formula; symmetry; method; result
Hf4CN; Imma; DFT (r2SCAN); "second-order elastic constant C44 117 GPa; second-order elastic constant C55 114 GPa; second-order elastic constant C66 12.5 GPa"
tetragonal LaRhPdSbAs; P4/nmm; DFT (r2SCAN); "second-order elastic constant C11 187 GPa; second-order elastic constant C12 79.1 GPa; second-order elastic constant C13 92.9 GPa; second-order elastic constant C33 183 GPa; second-order elastic constant C44 38.7 GPa; second-order elastic constant C66 37.5 GPa"
trigonal La3PdGa5O14; P321; DFT (r2SCAN); "second-order elastic constant C11 190 GPa; second-order elastic constant C12 114 GPa; second-order elastic constant C13 106 GPa; second-order elastic constant C33 256 GPa; second-order elastic constant C44 49.1 GPa; second-order elastic constant C14 -10.0 GPa"
orthorhombic CaNi5Ge2; Immm; DFT (r2SCAN); "second-order elastic constant C11 175 GPa; second-order elastic constant C12 91.8 GPa; second-order elastic constant C13 103 GPa; second-order elastic constant C22 266 GPa; second-order elastic constant C23 86.2 GPa; second-order elastic constant C33 211 GPa"
monoclinic Bi2ZnS4; C2/m; DFT (r2SCAN); "second-order elastic constant C11 54.5 GPa; second-order elastic constant C12 11.2 GPa; second-order elastic constant C13 26.5 GPa; second-order elastic constant C22 71.5 GPa; second-order elastic constant C23 21.8 GPa; second-order elastic constant C33 39.7 GPa"
monoclinic Cs2KPaSe4; P2/m; r2SCAN+rVV10; "second-order elastic constant C44 19.9 GPa; second-order elastic constant C55 12.1 GPa; second-order elastic constant C66 15.0 GPa; second-order elastic constant C15 -1.4 GPa; second-order elastic constant C25 6.7 GPa; second-order elastic constant C35 -2.0 GPa"
tetragonal Y2Cu3AuGa4; P-4m2; DFT (r2SCAN); "second-order elastic constant C11 156 GPa; second-order elastic constant C12 55.9 GPa; second-order elastic constant C13 97.6 GPa; second-order elastic constant C33 143 GPa; second-order elastic constant C44 50.1 GPa; second-order elastic constant C66 37.7 GPa"
tetragonal lanthanum oxytelluride (La2O2Te); I4/mmm; DFT (r2SCAN); "second-order elastic constant C11 156 GPa; second-order elastic constant C12 40.0 GPa; second-order elastic constant C13 40.5 GPa; second-order elastic constant C33 106 GPa; second-order elastic constant C44 21.9 GPa; second-order elastic constant C66 52.1 GPa"
tetragonal Ca4SiP; P4/mmm; DFT (r2SCAN); "second-order elastic constant C11 79.4 GPa; second-order elastic constant C12 36.9 GPa; second-order elastic constant C13 15.5 GPa; second-order elastic constant C33 99.3 GPa; second-order elastic constant C44 20.4 GPa; second-order elastic constant C66 43.6 GPa"
monoclinic Ca3La2N4; C2/m; DFT (r2SCAN); "second-order elastic constant C11 116 GPa; second-order elastic constant C12 16.1 GPa; second-order elastic constant C13 47.0 GPa; second-order elastic constant C22 151 GPa; second-order elastic constant C23 30.6 GPa; second-order elastic constant C33 97.2 GPa"
orthorhombic Ba2InCrTe5; Cmc21; r2SCAN+rVV10; "second-order elastic constant C11 68.5 GPa; second-order elastic constant C12 18.0 GPa; second-order elastic constant C13 25.3 GPa; second-order elastic constant C22 41.4 GPa; second-order elastic constant C23 25.1 GPa; second-order elastic constant C33 48.2 GPa"
orthorhombic ZrMoMn; Imma; DFT (r2SCAN); "second-order elastic constant C11 306 GPa; second-order elastic constant C12 93.1 GPa; second-order elastic constant C13 112 GPa; second-order elastic constant C22 248 GPa; second-order elastic constant C23 85.1 GPa; second-order elastic constant C33 224 GPa"